Computed values

SevenNet-0+D3(BJ) (machine-learned potential) run on Al2PAs (R3m, no. 160), +1.5% biaxial strain in the (11-20) plane finished: cell volume per atom = 21.8 Å3/atom
r²SCAN run on InGaS3 (C2/m), +0.5% biaxial strain in the (001) plane finished: conduction-band effective mass = 0.15 m_e
PBE+D3(BJ) run on Sc2TeSe (P3m1, no. 156) finished: elastic stiffness constant C33 = 79.85 GPa, elastic stiffness constant C44 = 27.18 GPa
PET-OMAD-S (machine-learned potential) run on YAlN2 (R-3m, no. 166) finished: isotropic shear modulus μ (Hill approximation) = 94.39 GPa, Hill-averaged Young's modulus = 244.7 GPa, elastic stiffness constant C11 = 346.6 GPa, elastic stiffness constant C12 = 152.5 GPa, elastic stiffness constant C13 = 94.96 GPa, elastic stiffness constant C33 = 422.7 GPa